an SnS-type monolayer of SnSe, at +4% strain along the zigzag axis with the other axis held, in a form with no polar shift, on the polar form's lattice
functional: LDA
remark: not checked against measurements; the polar form is unstable
energy relative to the polar form: 1.04 meV per 4-atom cell